[DFT-r2SCAN] Sr2Rh4Sb3As [P-4m2]: calculated band-gap energy = 0.00 eV
[r2SCAN+rVV10] Zr3SbS8 [R-3m]: nearest-neighbour bond length d(Zr–S) = 2.57 angstrom, nearest-neighbour bond length d(Sb–S) = 2.59 angstrom
[DFT-r2SCAN] Ce2YNi2Si2 [R-3m]: Ce 5d orbital occupancy per atom = 2.6, barycentre of the filled part of the Ce 5d band referenced to the Fermi energy = -2.29 eV, Ce 4f orbital occupancy per atom = 1.1, barycentre of the filled part of the Ce 4f band referenced to the Fermi energy = -0.72 eV, Y 4d orbital occupancy per atom = 2.1, barycentre of the filled part of the Y 4d band referenced to the Fermi energy = -2.51 eV
[r2SCAN+rVV10] Sr2InBi4 [I4/mmm]: shear modulus = 20.8 GPa, E = 53.4 GPa, Poisson's coefficient ν = 0.28, density = 7.88 g cm⁻³, bulk modulus = 40.5 GPa, universal anisotropy index A^U = 0.47